Simulation summary

RbLiGa2S4 [#82], under biaxial strain of +3% in the (100) plane / HSE06 / lowest zone-center optical phonon frequency (negative if imaginary) -74.71 cm-1
ScAl3N4 [#6], under biaxial strain of +2% in the (100) plane / r2SCAN / cell parameter a 4.942 Å / unit-cell edge length b 3.266 Å / lattice parameter c 5.724 Å / ρ 3.270 g/cc / mean NN distance 1.911 Å / shortest bond length from N to its first coordination sphere 1.857 Å
Cu2InGaS4 [#82] / r2SCAN / ρ 4.594 g/cc / mean NN distance 2.323 Å / cell parameter a 5.416 Å / lattice parameter c 10.84 Å / avg. NN distance at the S site (4 neighbors) 2.348 Å
CsKSb2SSe3 [P1] / HSE06 / highest phonon frequency at q = 0 for the cell used in the calculation 333.0 cm-1 / energy relative to the composition-weighted average of K2Sb2SSe3 and Cs2Sb2SSe3 in their P1 forms 17.00 meV atom⁻¹
ScSnSbTe4 [R3m] / optB88-vdW / formation energy -0.59 eV/atom
c-trizirconium tetranitride, under biaxial strain of +2% in the (001) plane / Hartree-Fock / lowest zone-center optical phonon frequency (negative if imaginary) 62.81 cm-1
zinc-blende cadmium monoxide / PET-OMat-S (machine-learned potential) / directionally averaged lattice thermal conductivity κ_L at room temperature 20.94 W/m-K / directionally averaged lattice thermal conductivity at room temperature without isotope scattering 21.96 W/m-K
TiMoCu [#129] / HSE06 (remark: doubtful: it includes the strain energy of another functional's geometry) / formation energy -0.15 eV/atom
barium bismuth oxide [#146] / vdW-DF3-opt1 / computed E_gap 1.42 eV
Al2Si2O7 [#12] / r2SCAN / average electron effective mass 0.42 mₑ
YSc2InN4 [#123], under biaxial strain of +1% in the (001) plane / PBEsol / elastic strain energy 2.752 meV atom⁻¹ / ⟨σ_∥⟩ (tension positive) 3.666 GPa
Ba2CuO2F [#166], under biaxial strain of +2% in the (0001) plane / r2SCAN+D3(BJ)-ATM / lowest zone-center optical phonon frequency (negative if imaginary) 56.45 cm-1 / average ε_∞ 3.531 / directionally averaged long-wavelength refractive index 1.879 / birefringence (n_e − n_o) -0.119